DFT results

crystal & space group & system & theory & result \\
\hline
CoPdNi3 & Imm2 & -1.2% uniaxial strain along [001] & PBEsol & unit-cell edge length a 2.541 Å; b lattice parameter 3.537 Å; lattice parameter c 12.54 Å; D$_{calc}$ 10.06 g cm⁻³; avg. NN distance r$_{NN}$ 2.406 Å; minimum distance from Co to its nearest neighbors 2.367 Å \\
ordered GaTe$_{0.5}$S$_{0.5}$ & R3m, No. 160 & - & evGW0@r2SCAN & theoretical band gap E$_{g}$ 1.7 eV \\
TaPd$_{2}$Cu & I4/mmm, No. 139 & - & PET-OMat-S (machine-learned potential) & single-crystal elastic constant C44 104.4 GPa; Poisson's ratio (Hill) 0.341 \\
alpha-TiCu$_{4}$ & - & +4.5% biaxial strain in (001), no Poisson relaxation & r2SCAN & theoretical band gap E$_{g}$ 0.0 eV \\